DFT results

Task: estimate the ωB97M-V//ωB97X-D3(BJ) result for the gas-phase dissociative ionization e⁻ + GaH3(NMe3) → GaH3 + NMe3⁺ + 2 e⁻ (remark: not checked against measurements).
Answer: thermochemical threshold at 0 K 8.78 eV